Sc4CuC2Sb (P-6m2), Ga substituting for Sb, 1 in 4 by r2SCAN+SOC => electronic DOS in a window of about ±0.4 eV centered on the Fermi energy 0.466 states/eV per atom
Pd4Cu3Sn2 (C2/m) by r2SCAN+D3(BJ)-ATM => electronic DOS in a window of about ±0.4 eV centered on the Fermi energy 0.317 states/eV per atom